The (102) surface of La3CuGe2 in Pnma was studied in r²SCAN, where its work function φ equals 2.67 eV. Within r²SCAN, the (201) surface plane of NbNiB<sub>2</sub> in #62 (spin polarization neglected) is found to have a work function φ of 4.73 eV. Within r²SCAN, the (100) surface plane of rock-salt SnP is found to have a work function φ of 4.35 eV.